Calculated properties

1. MoW2Ta (space group Imm2, orthorhombic), (010) slab, thickness t = 11.2 Å: MACE-MPA-0 (machine-learned potential) surface energy 3.09 J/m2
2. InBi2S4Cl (space group C2/m, monoclinic), (010) slab, thickness t = 5.8 Å: LDA (remark: doubtful: it includes the strain energy of another functional's geometry) surface energy 0.77 J/m2